Computed values

ordered Mg₀.₂₅Cd₀.₇₅Te in I4̄2m, tetragonal
functional: GLLB-SC
calculated smallest valence-to-conduction band gap at the same k-point: 2.061 eV

SrCrF₆ in Fm3̄m, cubic
functional: r2SCAN
a: 8.462 angstrom
theoretical density: 2.780 g/cm³
avg. NN distance rNN: 1.897 angstrom

Pb₂MgGeS₄ in Pmm2, orthorhombic
functional: PBEsol
remark: without LO-TO splitting
highest-frequency Γ mode without LO–TO splitting: 251 1/cm

MgFePdPt in Pmmm, orthorhombic
functional: r2SCAN
E_f: -0.48 eV per atom